Computed values

| Compound | Method | Exfoliation energy [meV/Å²] | Depth of a free layer's highest filled level below the vacuum's [eV] | Net moment of a free layer [μB per nm²] | Theoretical excess of a free layer's least direct gap over its band gap [eV] | Theoretical excess of a free layer's band gap over the crystal's [eV] |
|---|---|---|---|---|---|---|
| 2H-tungsten telluride | r²SCAN+D4 | 20.4 | 4.838 | 0 | 0.00 | 0.16 |